Calculated properties

Formula & Symmetry & System & Method & Remark & Result & observed \\
\hline
Ta$_{10}$Co$_{10}$AlGe$_9$ & P$\bar{4}$ & - & r2SCAN & - & shear modulus 105 GPa; Young's modulus 268 GPa & - \\
Ti$_2$NbO$_6$ & C2/m & - & r2SCAN+U & - & shear modulus 109 GPa; Young's modulus 283 GPa & - \\
BiRh$_2$SbSe$_2$ & P2$_1$ & temperature: 300 & Boltzmann equation in PET-MAD, on a structure that the potential relaxed and DFT didn't & - & mean lattice thermal conductivity at 300 K by the Boltzmann equation in a learned potential 9.50 W/(m K); lattice thermal conductivity in its best direction at 300 K by the Boltzmann equation in a learned potential 9.90 W/(m K); lattice thermal conductivity in its worst direction at 300 K by the Boltzmann equation in a learned potential 8.94 W/(m K); ratio of the best direction's lattice thermal conductivity to the worst's at 300 K by the Boltzmann equation in a learned potential 1.11; mean lattice thermal conductivity with one isotope of each element at 300 K by the Boltzmann equation in a learned potential 9.71 W/(m K); mean width of the phonons, as a share of their frequency, at 300 K by the Boltzmann equation in a learned potential 0.34 % & - \\
Y$_2$H$_3$F & Pn$\bar{3}$m & - & r2SCAN & - & width of the clear window above the lowest plasmon 0.00 eV; width of the hyperbolic range of photon energy 0.00 eV; chroma C* 16; lightness L* 63; redness a* -5; yellowness b* -15 & - \\
LiNbO3-type magnesium metagermanate & - & - & r2SCAN+U & - & density 5.09 g/cm³ & MgGeO3 (ilmenite, R-3): density = 4.97 g/cm³ \\
ZnSc$_2$S$_4$ & Fd$\bar{3}$m & - & r2SCAN & - & formation energy -1.85 eV/atom & - \\
As$_2$Te$_2$Se & P2$_1$/c & temperature: 600, bands: hse06, carriers: electrons, doping: 19 & perturbation theory (r2SCAN) & - & electronic permittivity, as AMSET was given it 13.2 & - \\
Na7CN2 & C2/m & - & r2SCAN & - & formation energy -0.28 eV/atom & - \\
Zn$_2$Ga$_2$O$_5$ & Imm2 & temperature: 300 & r2SCAN & - & lattice thermal conductivity along c at 300 K by the Boltzmann equation in r2SCAN 11.94 W/(m K) & - \\
SrNiO$_2$ & Pmmn & - & r2SCAN+U & - & formation energy -2.08 eV/atom & - \\
BaNd$_2$MnO$_5$ & I4/mcm & temperature: 300 & Boltzmann equation in the hybrid HSE06 & without scattering by spins & mean lattice thermal conductivity in HSE06 at 300 K 1.81 W/(m K); lattice thermal conductivity in its worst direction at 300 K by the Boltzmann equation in HSE06 1.81 W/(m K); ratio of the best direction's lattice thermal conductivity to the worst's at 300 K by the Boltzmann equation in HSE06 1.01 & - \\
AgPb$_2$IO$_6$ & Pa$\bar{3}$ & - & r2SCAN+U & - & volume 15.1 Å³/atom & - \\
platinum digermanide & Fm$\bar{3}$m & - & r2SCAN & - & density 10.37 g/cm³; energy above competing phases 66 meV/atom; cohesive energy 4.74 eV/atom; states at Fermi level 0.37 per eV per atom & - \\
NdCrOS$_2$ & C2/m & - & Boltzmann equation in the hybrid HSE06 & - & share of the lattice thermal conductivity that is tunnelling between modes at 300 K by the Boltzmann equation in HSE06 1.67 %; mean width of the phonons, as a share of their frequency, at 300 K by the Boltzmann equation in HSE06 0.85 % & - \\
TiMoRe$_2$ & I4/mmm & - & r2SCAN & - & shear modulus 146 GPa; Young's modulus 374 GPa & - \\
Cd$_2$GaF$_7$ & P2$_1$/c & - & DD-r2SCANH with spin-orbit coupling & - & excess of the least direct gap over the band gap by DD-r2SCANH 0.02 eV & - \\
Rb$_4$CaO$_3$ & Cc & - & r2SCAN & - & shear modulus 15 GPa; Young's modulus 39 GPa & - \\
MgSc$_7$N$_8$ & Fm$\bar{3}$m & - & r2SCAN & - & volume 11.3 Å³/atom & - \\
ReAl$_2$ & P6$_2$22 & - & r2SCAN & - & shear modulus 96 GPa; Young's modulus 247 GPa & - \\
Ag$_3$Sn$_2$Si$_3$P$_6$ & I$\bar{4}$3m & (1 1 0)-oriented surface & r2SCAN & - & surface energy 0.99 J/m2 & - \\
CaCo$_2$O$_4$ & P2$_1$/m & (2 0 1)-oriented surface, NM calculation & r2SCAN+rVV10 & - & ionization potential 3.77 eV & - \\
Nb2SiS & P-6m2 & - & PBEsol & - & magnetic moment 0.00 μB/atom & - \\
CdZnO2 & P-4m2 & temperature: 300 & r2SCAN & - & lattice thermal conductivity along c at 300 K by the Boltzmann equation in r2SCAN 11.67 W/(m K); rise in the lattice thermal conductivity in r2SCAN at 300 K with one isotope of each element 5.6 % & - \\
Ta$_2$Mo$_4$C$_3$N$_3$ & Imm2 & - & phonons alone in PBEsol, at 300 K, with spin-orbit coupling & - & phonon-limited resistivity at 300 K, with spin-orbit coupling 10.57 μΩ cm; mean free path of electrons at 300 K, with spin-orbit coupling 31.2 nm & - \\